First-principles data

monoclinic Be6Ge3N20Si7Zn4 (Pc, monoclinic) was studied in hybrid DFT (HSE06), where its volume equals 9.4 Å³ per atom.